Simulation summary

Within r2SCAN, Sr₄Ru₄O₁₁ (space group Pm) is found to have a density of 6.36 g/cm³, an energy above competing phases of 103 meV/atom, a cohesive energy of 5.30 eV/atom and a states at Fermi level of 0.34 per eV per atom. Within r2SCAN, Fe₂Co₄NiAl₃ (space group R3̄m) is found to have a density of 7.03 g/cm³, a cohesive energy of 4.81 eV/atom and a states at Fermi level of 0.172 per eV per atom. Sr₃NiCu₃ (space group C2/m) was studied in r2SCAN, where its density equals 4.84 g/cm³, its cohesive energy equals 3.11 eV/atom and its states at Fermi level equals 0.557 per eV per atom. Ac₂MgIr (space group Fm3̄m) was studied in r2SCAN+rVV10, where its density equals 9.85 g/cm³, its energy above competing phases equals 290 meV/atom, its cohesive energy equals 4.46 eV/atom and its states at Fermi level equals 0.58 per eV per atom. Within r2SCAN+rVV10, Cs₂ZnBe₂Te₄ (space group Ibam) is found to have a density of 5.02 g/cm³, an energy above competing phases of 10 meV/atom and a cohesive energy of 3.13 eV/atom. ScHf₄Ti₄N₁₁ (space group P1̄) was studied in r2SCAN, where its density equals 8.01 g/cm³, its energy above competing phases equals 106 meV/atom, its cohesive energy equals 6.83 eV/atom and its states at Fermi level equals 0.20 per eV per atom. SrCa₃Lu₈O₁₆ (space group Pmn2₁) was studied in r2SCAN, where its density equals 8.28 g/cm³, its energy above competing phases equals 27 meV/atom and its cohesive energy equals 6.79 eV/atom. CsScSe₂ (space group R3̄m) was studied in r2SCAN+rVV10, where its density equals 4.84 g/cm³, its energy above competing phases equals -27 meV/atom and its cohesive energy equals 4.45 eV/atom. Within r2SCAN+rVV10, MgHfBr₆ (space group P3̄1c) is found to have a density of 4.78 g/cm³, an energy above competing phases of -13 meV/atom and a cohesive energy of 3.81 eV/atom. Within vdW-DF-cx, Pt2B (space group P-3m1) is found to have a density of 16.99 g/cm³, an energy above competing phases of 91 meV/atom and a states at Fermi level of 0.32 per eV per atom. Within r2SCAN, Mg₁₁BeB₁₈O₃₉ (space group P3m1) is found to have a density of 2.95 g/cm³, an energy above competing phases of 27 meV/atom and a cohesive energy of 6.31 eV/atom. Within r2SCAN+D4, GeSb₂Se₄ (space group R3m) is found to have a density of 5.74 g/cm³ and an energy above competing phases of 44 meV/atom.